crystal & functional & remark & activation barrier with respect to the separately adsorbed reactants [eV] \\
\hline
elementary step Ru(CH2CHCH2)2* + O* → Ru(CH2CHCH2)(CH2CHCH)* + OH* on Ru(0001) & rev-vdW-DF2 & this method missed its lab check; a lower path, on which other bonds change too, may exist; the barrier may be far too high, as the path may not begin at the reactant's lowest pose & 1.65 \\